| crystal | space group | case | method | remark | result | measured |
|---|---|---|---|---|---|---|
| strontium gallium tantalate | I4/m | - | r2SCANh | - | static dielectric constant 26 | Sr(Ga0.5Ta0.5)O3 (alloy, cubic): static permittivity 26.9 |
| ErCuO2 | R-3m | - | Boltzmann equation in r2SCAN | - | share of the lattice thermal conductivity that is tunnelling between modes at 300 K by the Boltzmann equation in r2SCAN 0.49 %; ratio of the best direction's lattice thermal conductivity to the worst's at 300 K by the Boltzmann equation in r2SCAN 1.10; lattice thermal conductivity in its worst direction at 300 K by the Boltzmann equation in r2SCAN 19.17 W/(m K); mean width of the phonons, as a share of their frequency, at 300 K by the Boltzmann equation in r2SCAN 1.55 %; mean lattice thermal conductivity in r2SCAN at 300 K 19.8 W/(m K) | - |
| LaAgIn5 | P4/mmm | gap: HSE06 | Meep, on PBEsol | - | mask's difference in best focus between two pitches 18.5 nm; contrast of the mask's dense lines 93.9 % | - |
| LaLuP2O8 (100) surface | I-4m2 | - | r2SCAN | - | ionization potential 7.3 eV | - |
| Hf3MoN6 | Cmc21 | (110) surface | r2SCAN | - | ionization potential 5.6 eV | - |
| La3CuO6 | P2/m | - | Boltzmann equation in r2SCAN+U | - | share of the lattice thermal conductivity that is tunnelling between modes at 300 K by the Boltzmann equation in r2SCAN+U 5.00 %; ratio of the best direction's lattice thermal conductivity to the worst's at 300 K by the Boltzmann equation in r2SCAN+U 1.22; lattice thermal conductivity in its worst direction at 300 K by the Boltzmann equation in r2SCAN+U 5.28 W/(m K); mean width of the phonons, as a share of their frequency, at 300 K by the Boltzmann equation in r2SCAN+U 2.20 %; mean lattice thermal conductivity at 300 K by the Boltzmann equation in r2SCAN+U 5.99 W/(m K) | - |
| ScKGe2O6 | C2/c | - | DD-r2SCANH with spin-orbit coupling | - | excess of the least direct gap over the band gap by DD-r2SCANH 0.08 eV | - |
| DyCo4B | P6/mmm | - | r2SCAN | 4f levels left out | theoretical band gap 0.0 eV | - |
| Pt3Te2 | R32 | - | r2SCAN | - | density 13.12 g/cm³; cohesive energy 4.58 eV/atom; states at Fermi level 0.31 per eV per atom | - |
| Cu2Sr4O7 | P2_1/c | temperature: 300, bands: hse06, doping: 20 | Boltzmann transport at a constant relaxation time (r2SCAN's bands fitted to HSE06's, with spin-orbit coupling) | - | Seebeck coefficient with 10²⁰ holes per cm³ at 300 K from the bands alone 218 μV/K; conductivity mass with 10²⁰ holes per cm³ at 300 K 1.91 mₑ; complexity factor with 10²⁰ holes per cm³ at 300 K 1.4; peak power factor with holes at 300 K for 10 fs 7.5 μW/(cm K²); peak power factor with holes at 300 K for 10 fs along the best axis 14.4 μW/(cm K²); ratio of the best axis's peak power factor with holes at 300 K to the worst axis's at that doping 5.4 | - |
| HfDy2S5 | Pnma | - | HSE06 | 4f levels left out | theoretical band gap 2.0 eV | - |
| Ba7SiN6 | Pbcn | - | r2SCAN | - | shear modulus 25 GPa; Young's modulus 66 GPa | - |